Crystal	Symmetry	System	Theory	Remark	Result	measured
Fe$_{2}$CoNi	R3m, #160	-	RPBE	doubtful: it includes the strain energy of another functional's geometry	heat of formation 0.0 eV/atom	-
BCT-ZnO	-	-	SevenNet-l3i5+D3(BJ) (machine-learned potential)	-	shear modulus (VRH average) 28.21 GPa; Hill-averaged Young's modulus 78.60 GPa; relative energy vs. the wurtzite polymorph 35.59 meV atom⁻¹	ZnO (P63mc): Young's modulus 125 GPa (ceramic, approximate, extrapolated to zero porosity, ultrasonic velocity); ZnO (hexagonal, P63mc): shear modulus 45 GPa (293 K, polycrystal average from single-crystal data)
Ta$_{4}$NbCrC$_{4}$	C2/m, #12	-	GGA-PBE	-	calculated energy gap 0.0 eV	-
SnSi$_{2}$O$_{6}$	C2, #5	-1.5% uniaxial deformation along [100], cell otherwise fixed	rigid-ion Morse (force field)	-	elastic strain energy 0.524 meV atom⁻¹; σ (uniaxial, tension positive) -0.719 GPa	-
ordered AlP$_{0.5}$As$_{0.25}$Sb$_{0.25}$	Pmm2, #25	-	GGA-PBE	doubtful	average electron effective mass 0.29 m_0	-
PdAu	R$\bar{3}$m, #166	(0001) in-plane biaxial strain of +0.8%	r²SCAN	-	average volume per atom 16 Å³/atom	-
CaCdAsI	Pmm2, #25	-	MS2	doubtful: it includes the strain energy of another functional's geometry	heat of formation -0.7 eV/atom	-
L12 MgAg$_{3}$	-	(001) in-plane biaxial strain of +1.5%	TPSS	-	density of states within about 0.2 eV of the Fermi energy 0.291 states/eV per atom; ⟨v$_{F}$⟩ 12.24 10⁵ m/s; avg. in-plane stress (+ = tension) 1.318 GPa	-
ordered Mg$_{0.25}$Cd$_{0.25}$Zn$_{0.5}$S	P3m1, #156	-	SevenNet-l3i5 (machine-learned potential)	-	average volume per atom 22 Å³/atom	-
Hf2TiO6	P-3m1	at 5 GPa	GGA-PBE	-	calculated energy gap 2.0 eV	-
Co3NiSi8	Cmmm	-	RPBE	-	calculated energy gap 0.0 eV	-
ordered W$_{0.5}$Mo$_{0.5}$S$_{2}$	-	two-dimensional crystal	GGA-PBEsol	-	mean nearest-neighbor separation 2.394 Å; z$_{max}$ − z$_{min}$ of the atomic positions 3.126 Å; a-axis length 3.143 Å; cell parameter along the b axis 5.446 Å; average of the 3 shortest interatomic distances from the S site 2.395 Å	-
tetragonal PbTiO3	P4mm	-	GGA-PBEsol	-	wavenumber of the lowest-lying optical phonon at the Brillouin zone centre (negative if imaginary) 89.14 cm^-1	-
ordered In$_{0.5}$Al$_{0.5}$P$_{0.5}$Sb$_{0.5}$	Pmm2, #25	at 2 GPa	GGA-PBEsol	-	density of states within about 0.2 eV of the Fermi energy 0.361 states/eV per atom	-
BiAsS$_{2}$	P3m1, #156	-	vdW-DF-cx	-	heat of formation -0.3 eV/atom	-
MgTl$_{2}$N$_{2}$	R$\bar{3}$m, #166	-	TPSS	doubtful	density of states within about 0.2 eV of the Fermi energy 0.033 states/eV per atom	-